Compound; Symmetry; Method; Result
bowieite (Rh₂S₃); -; DFT-r2SCAN; "conduction-band effective mass along a 0.82 m_e; electron mass parallel to the c-axis 1.1 m_e; electron effective mass along the b axis 4.1 m_e"
triclinic Sr₃Ge₂B₆O₁₆; P1̄, #2; DFT-r2SCAN; "electron effective mass m* along a direction tilted 10° from the reciprocal axis a* 0.59 m_e; electron effective mass along a direction 5° from [001] 0.63 m_e; electron effective mass m* along a direction tilted 6° from the reciprocal axis b* 0.71 m_e"